Compound; Symmetry; System; Functional; Remark; Result
α-quartz silica; -; complex formed by an Al-on-Si substitution and a C-on-O substitution (AlSi–CO); DFT-HSE06; -; association energy ((Al_Si-C_O)′′ formed from Al_Si′ + C_O′, > 0 is attractive) -1.38 eV
monoclinic hafnium oxide; -; complex formed by a Ba-on-Hf substitution and a C-on-O substitution (BaHf–CO); PBE0; "the host may rearrange around Ba_Hf–C_O(+4); Ba_Hf–C_O(+4) may not be converged; the host may rearrange around C_O(+6); C_O(+6) may not be converged"; association energy ((Ba_Hf-C_O)•••• formed from Ba_Hf′′ + C_O••••••, > 0 is attractive) 4.25 eV
cubic diamond (carbon); -; complex formed by a substitutional As dopant and a substitutional P dopant (AsC–PC); DFT-HSE06; As_C–P_C(0) is lower with its parts further apart; association energy (neutral defects, > 0 is attractive) 0.32 eV
rhombohedral LaAlO3; R-3c; Ca on La's site next to N on O's site; DFT-HSE06; -; "association energy (E_F at midgap, > 0 is attractive) -0.21 eV; association energy (E_F at the CBM, > 0 is attractive) -0.21 eV"
baddeleyite (zirconia); -; complex formed by a N-on-O substitution and a Sr-on-Zr substitution (NO–SrZr); PBE0; -; "association energy ((N_O-Sr_Zr)••• formed from N_O•••• + Sr_Zr′, > 0 is attractive) 2.57 eV; association energy ((N_O-Sr_Zr)•• formed from N_O•••• + Sr_Zr′′, > 0 is attractive) 2.38 eV; association energy ((N_O-Sr_Zr)′ formed from N_O• + Sr_Zr′′, > 0 is attractive) 0.98 eV; association energy ((N_O-Sr_Zr)′′′ formed from N_O′ + Sr_Zr′′, > 0 is attractive) -0.67 eV"
silicon-I; -; complex formed by F at an interstitial site and H at an interstitial site (F_i–H_i); DFT-HSE06; -; "association energy (E_F at the VBM, > 0 is attractive) 0.22 eV; association energy (E_F at midgap, > 0 is attractive) 1.37 eV; association energy (E_F at the CBM, > 0 is attractive) 1.14 eV; association energy (neutral defects, > 0 is attractive) 2.31 eV"
zircon (ZrSiO4); -; complex formed by a F-on-O substitution and a F-on-O substitution (FO–FO); DFT-r2SCAN; -; association energy ((F_O-F_O)•• formed from F_O• + F_O•, > 0 is attractive) -0.25 eV
sinoite (disilicon dinitride oxide); -; complex formed by a C-on-N substitution and antisite O on the N sublattice (CN–ON); PBE0; -; "association energy ((C_N-O_N)• formed from C_N× + O_N•, > 0 is attractive) 0.11 eV; association energy ((C_N-O_N)′′ formed from C_N′ + O_N′, > 0 is attractive) -0.34 eV"